Computed values

r²SCAN gives Ga4AlAs2Bi3 (space group Imm2) an E_form of -0.2 eV atom⁻¹.